DFT results

When CsMo2Na3O20U4 (P-1, no. 2) is calculated with r²SCAN+rVV10, the average volume per atom is 15.8 Å³/atom.

We ran r²SCAN on NaNbB2O6 (Cc) and found that its average volume per atom is 13.4 Å³/atom.